First-principles data

When gaseous Ga(SiH3)3 (name: tris(silyl)gallium) is calculated with ωB97X-D3(BJ), the Ga–Si interatomic distance (central atom to ligand) is 2.398 Å, the minimum bond angle θ(Si–Ga–Si) is 119 deg and the largest silicon–gallium–silicon bond angle is 122 deg.